Calculated properties

MoTi (space group Imma) | r²SCAN | ΔE$_f$: -0.11 eV per atom
Pt8Zn2Sn (space group C2/m) | r²SCAN | Pt–Zn nearest-neighbor distance: 2.63 angstrom | Pt–Sn nearest-neighbor distance: 2.71 angstrom
Cu$_2$S$_2$TeZr (space group C2/m) | r²SCAN | bulk modulus B$_0$: 37 GPa
RbKSnSe3 (space group P-1) | r2SCAN+rVV10 | energy above the convex hull: 2 meV/atom | cohesive energy of the solid: 3.28 eV per atom | calculated density: 3.90 g/cm³ | SOC-corrected formation energy: -1.055 eV per atom
Ca$_5$Mg (space group C2/m) | r²SCAN | Mg-site V$_{zz}$: -0.31 ×10²¹ V/m² | Mg quadrupolar asymmetry parameter η$_Q$: 0.14 | Mg NQCC (absolute value): 1.50 MHz | highest Mg NQR frequency: 0.448 MHz
LaIr2Zn4 (space group P42/mnm) | r²SCAN | CIELAB lightness L*: 81 | a* (CIELAB colour): -3 | b* value: 3 | C* (CIELAB color): 4
AlCa$_8$In$_2$ (space group Immm) | r²SCAN | plasma frequency ω$_p$: 1.85 eV | root-mean-square Fermi velocity: 3.40 ×10⁵ m/s | figure of merit ρ$_{0λ}$: 52.4 ×10⁻¹⁶ Ω m² | ħω_p,min: 1.32 eV | maximum Drude plasma frequency: 2.29 eV | electrical resistivity times electron mean free path (ρ·λ) for transport along the best axis: 36.0 ×10⁻¹⁶ Ω m²
TaV3C2As2 (space group P3m1) | r²SCAN | calculated E$_{gap}$ with SO coupling: 0.00 eV
F$_8$In$_2$Si (space group C2/m) | r2SCAN+rVV10 | energy offset between the first and second valence bands: 2.24 eV
VFe2Ru (space group F-43m) | r²SCAN | single-crystal elastic constant C11: 308 GPa | single-crystal elastic constant C12: 141 GPa | single-crystal elastic constant C44: 110 GPa
Pt$_3$Rh (space group I4/mmm) | r²SCAN | interband ε$_2$ averaged over 800–2500 nm: 68
Sr2AuIn2 (space group Amm2) | r²SCAN | ε$_2$ at 0.5 eV excluding the intraband (Drude) term: 55 | ε$_2$ at 0.75 eV excluding the intraband (Drude) term: 43 | ε$_2$ at 1 eV excluding the intraband (Drude) term: 41 | ε$_2$ at 1.25 eV excluding the intraband (Drude) term: 21 | ε$_2$ at 1.5 eV excluding the intraband (Drude) term: 12 | ε$_2$ at 2 eV excluding the intraband (Drude) term: 7.2
Ba3Ga2HfO8 (space group P-3m1) | r²SCAN | Hf 5d orbital occupancy per atom: 1.8 | occupied Hf 5d band center relative to the valence band maximum: -3.31 eV | O 2p orbital occupancy per atom: 5.1 | occupied O 2p band center relative to the valence band maximum: -1.92 eV
BaF$_8$In$_2$Ti (space group P2/m) | r2SCAN+U shifted to the HSE06 gap | index of refraction at 589 nm for light polarized 29° from the c-axis: 1.81 | RI at 589 nm (along b): 1.95 | RI at 589 nm (vibration direction 32° from a): 1.99
CsNa2Pb2Br7 (space group I4/mmm) | r2SCAN+rVV10 | average Bader volume of Cs: 44.7 Å³ | average Bader volume of Na: 9.7 Å³ | average Bader volume of Pb: 24.2 Å³ | average Bader volume of Br: 42.2 Å³
CrPd4 (space group I4/m) | r²SCAN (remark: metallic, and in good metals electrons carry most of the heat) | bulk-to-shear modulus ratio: 2.84 | longitudinal sound velocity: 4.84 km/s | v$_t$: 2.37 km/s | mean sound speed: 2.66 km/s | T$_D$: 323 K | κ$_{ph}$,min: 0.88 W/mK
C$_7$H$_{10}$N$_2$O$_2$ (space group P$\bar{1}$) | r2SCAN+rVV10 shifted to the HSE06 gap | absorption threshold for vertical transitions at α = 1 μm⁻¹: 4.70 eV | calculated onset energy in excess of the band gap E$_g$: 0.08 eV | absorption threshold for vertical transitions at α = 10 μm⁻¹: 4.80 eV | coefficient of direct absorption for 589 nm light: 0.00 per μm | ideal solar cell efficiency η (thickness L = 0.5 μm, direct absorption): 0.0 %
C13HF9N2 (space group P-1) | HSE06 | calculated band-gap energy: 3.99 eV
Ba8ZrTi7O24 (space group I4mm) | r²SCAN | Zr-site V$_{zz}$: 4.52 ×10²¹ V/m² | Zr quadrupolar asymmetry parameter η$_Q$: 0.00 | Zr NQCC (absolute value): 19.2 MHz | highest Zr NQR frequency: 5.77 MHz
AlAu$_6$Sr (space group P4/mmm) | r²SCAN | PDOS(E$_F$) of strontium 4d orbitals per eV per atom of Sr: 0.54 | PDOS(E$_F$) of gold 5d orbitals per eV per atom of Au: 0.10 | PDOS(E$_F$) of aluminum 3p orbitals per eV per atom of Al: 0.53
Hg$_2$Sr (space group Imma) | r²SCAN | worst-axis resistivity scaling figure of merit ρ$_0$ × λ: 21.0 ×10⁻¹⁶ Ω m²
Fe$_4$IrRh (space group C2/m) | r²SCAN | PDOS(E$_F$) of iron 3d orbitals per eV per atom of Fe: 0.51 | PDOS(E$_F$) of rhodium 4d orbitals per eV per atom of Rh: 0.23 | PDOS(E$_F$) of iridium 5d orbitals per eV per atom of Ir: 0.26
Cu$_2$PSe$_3$ (space group Imm2) | r²SCAN | unscreened free-carrier plasma energy ħω_p: 2.84 eV | lowest principal unscreened plasma frequency: 0.90 eV | first (lowest) plasmon energy: 18.24 eV | α$_s$ (opaque sample): 63 % | T$_{lum}$ (film thickness 10 nm): 48 % | width of the hyperbolic frequency range: 0.25 eV
Cl$_6$CsInMg (space group P312) | HSE06 | calculated band-gap energy: 5.36 eV
MgRh$_4$Zn$_7$ (space group P$\bar{1}$) | r²SCAN | Rh 4d orbital occupancy per atom: 8.8 | normalized first moment of the occupied Rh 4d projected density of states about E$_F$: -2.23 eV | Zn 3d orbital occupancy per atom: 10 | normalized first moment of the occupied Zn 3d projected density of states about E$_F$: -7.41 eV
La2CoO5 (space group P1) | r2SCAN+U | calculated band-gap energy: 0.64 eV
Ba$_2$IrNi (space group R3m) | r2SCAN+rVV10 | Ni-site V$_{zz}$: -5.93 ×10²¹ V/m² | Ni quadrupolar asymmetry parameter η$_Q$: 0.00 | Ni NQCC (absolute value): 23.2 MHz | highest Ni NQR frequency: 11.6 MHz
At$_4$LiNa$_3$ (space group Cmmm) | HSE06 | calculated band-gap energy: 3.44 eV
K$_2$P$_3$ (space group Fmmm) | r2SCAN + spin-orbit coupling | spin splitting of the valence band: 0.00 meV | valence-band spin-splitting coefficient α: 0.00 eV Å | conduction band spin-splitting energy: 0.00 meV | SOC-induced spin-splitting parameter α (conduction band): 0.00 eV Å
CoMo$_2$P$_4$Ti (space group P$\bar{3}$m1) | r²SCAN | average volume per atom: 13.9 Å³/atom
Ta4CoP (space group P4/mcc) | r²SCAN | bulk modulus B$_0$: 236 GPa
GaNi$_4$Sc$_5$ (space group P4/mmm) | r²SCAN | ε$_2$ at 0.5 eV excluding the intraband (Drude) term: 56 | ε$_2$ at 0.75 eV excluding the intraband (Drude) term: 27 | ε$_2$ at 1 eV excluding the intraband (Drude) term: 16 | ε$_2$ at 1.25 eV excluding the intraband (Drude) term: 13 | ε$_2$ at 1.5 eV excluding the intraband (Drude) term: 9.3 | ε$_2$ at 2 eV excluding the intraband (Drude) term: 10